First-principles data

| Formula | Case | Method | Wiberg bond order (WBO) of the silicon–carbon bond to the leaving group | net atomic charge of the silicon centre from intrinsic atomic orbitals [e] | IAO charge on the leaving C [e] |
|---|---|---|---|---|---|
| second transition state in the aqueous cleavage of the Si-C bond of Si(OH)3-CH3 (a cluster model of a low-k organosilicate) by F⁻ | 4 further explicit waters, etchant at 1 mol/L, associative path; at this point: Si-C breaks and H transfer | ωB97M-V/SMD//B3LYP-D4 | 0.22 | 1.92 | -0.99 |